First-principles data

Q: What does rev-vdW-DF2 give for the reaction CHCCHCHO* + O* → CHCCHCO* + OH* on Rh(100)?
A: The dTS(C-H), breaking bond is 1.47 Å, the H-O bond length in the transition state (forming bond) is 1.18 Å, the imaginary frequency of the transition state (magnitude, rigid slab) is 1267 cm^-1, the net adsorbate charge at the transition state from Bader analysis is -1.26 e and the ZPE correction to Ea,fwd is -0.14 eV.